Calculated properties

Calculations on the H-transfer step from adsorbed CH3CHCO to the Co(0001) surface, CH3CHCO* → CH2CHCO* + H* with rev-vdW-DF2 (remark: not checked against measurements) yield a reaction energy with each species adsorbed separately of -0.35 eV.
Calculations on an O atom (bonded to C, and to Hf of the surface) of intact adsorbed MeCHO on monoclinic HfO2(-111) hydroxylated to 2.3 bridged and 2.3 terminal OH groups/nm² (coverage 0.76 per nm²) with r²SCAN+rVV10 (remark: a bond of the surface opens) yield a length of the O–C bond of 1.37 angstrom, an oxygen–hafnium bond distance to the surface of 2.03 angstrom and a vertical distance above the highest heavy atom of the adsorbate-free surface of 0.2 angstrom.
With HSE06, we obtain for a H interstitial next to a H interstitial in quartz (silica) [P3_221] (charge -1, spin 1/2, about C2 symmetry, nucleus: O with 2 Si at 1.60 to 1.63 Å, 2.78 Å from the atom with the most spin, mean of 2 alike) (remark: this charge is never the stable one) an isotropic hyperfine parameter a for ¹⁷O of -2.03 MHz, an A_dip(¹⁷O) (A∥ = A_iso + 2A_dip) of -1.25 MHz, a ¹⁷O quadrupole coupling constant of -5.48 MHz, a η of 0.13, an atomic spin population (Voronoi partitioning) of 0.008 electrons and a p contribution to the site's PAW-sphere spin magnetisation of 0.005 electrons.
With r²SCAN+rVV10, we obtain for Ca-substituted polar orthorhombic ZrO2 with Ca on 3.12% of cation sites and 1.56% of the O sites vacant to compensate it ((111) film at -2% biaxial strain, one quasi-random Zr31CaO63 cell, uniform polarization reversal through the tetragonal structure) a transition-state cell volume normalized per cation site of 33.58 Å^3 and a calculated Eg (at the transition state) of 4.12 eV.